DFT results

1. KTiTaO5 (#62): r2SCAN enthalpy of formation -3.1 eV per atom